DFT results

At the HSE06 level, CuAlTeSe (I212121) shows a computed bandgap of 1.8 eV. According to r²SCAN, Mg2Si5N8 (Cc, #9) has a modulus of rigidity of 112 GPa and a Young's modulus of 274 GPa. At the r²SCAN level, the (01-12) surface of delafossite AgAlO2 (R-3m) shows a surface energy σ of 1.0 J/m^2. According to r2SCAN+DMFT at 600 K with a fixed double counting, paramagnetic, Mo3Mn3B4 (Amm2, #38) has a band gap of the paramagnetic state from DMFT of 0.0 eV, a largest single-axis instantaneous local moment from dynamical mean-field theory of 2.33 μB and a largest PM-state long-lived site magnetic moment along one axis calculated with DMFT of 1.45 μB. According to r²SCAN, GaSiO3 (P-31m) has a strain at ultimate tensile strength (UTS) of 16 % and a σ_ideal (tension ∥ c) of 20.22 GPa. At the r²SCAN level, rock-salt ZrC (Fm-3m) shows a ΔH_f of -1.0 eV per atom. As measured, ZrC (Fm-3m) has a formation enthalpy of -196.65 kJ/mol, or -1.0191 eV/atom (298 K). According to r²SCAN, the (110) surface of Co2MnSn (Fm-3m) has a WF of 4.5 eV. At the r2SCAN+U level, Fe7(AsO4)6 (P-1, #2) shows a net magnetic moment μ of 0.0 Bohr magnetons per atom. At the r²SCAN level, the (130) surface of NiCuAl (Cmcm) (no spin) shows a surface energy σ of 2.0 J/m^2. At the PBEsol level, Gd6NiTe2 (P-62m, #189) shows a ρ_calc of 8.92 g/cm^3, a decomposition energy ΔE_d (compound minus competing phases) of -9 meV atom⁻¹ and an electronic DOS g(E_F) of 0.96 per eV per atom. According to r²SCAN, a (001) slab of Ti4CN (P2_1/c, #14) has a WF of 2.8 eV. According to HSE06, cadmium sulphate (F-43m, #216) has a computed bandgap of 5.3 eV. At the r2SCAN+rVV10 level, Sc4Bi3Se (Cmmm, #65) shows a volume of 25 Å^3/atom. According to PBEsol, a (211) slab of Nb3Ni3C (Fd-3m, #227) (no spin) has a surface energy σ of 2.7 J/m^2. According to DD-r2SCANH with spin-orbit coupling, Ag2ZnSiTe4 (I-4, #82) has an E_g^dir − E_g (DD-r2SCANH) of 0.00 eV. According to r²SCAN, NaCl-type neodymium antimonide has a ΔH_f of -1.4 eV per atom. As measured, NdSb (Fm-3m) has a formation enthalpy of -58.8 kcal/mol (NaCl type).